Formula & Case & Theory & Remark & ¹¹⁵In C_Q [MHz] & EFG tensor asymmetry \\
\hline
a-InZnO (In:Zn = 5:1) & In atom (neighbours O at 2.06, 2.11, 2.13 and 2.17 Å; H at 1.89 Å; nearest metal Zn at 2.99 Å; 1.89 Å from the defect) at an O vacancy holding one H (charge +1; as H on metal; the missing O was bonded to 3 In and 1 Zn; nearest metals In at 2.1 Å, In at 2.2 Å, In at 2.6 Å, Zn at 3.3 Å and In at 3.4 Å) & r2SCAN & such values missed their lab check, which had only other elements; a learned potential made the glass & 240 & 0.37 \\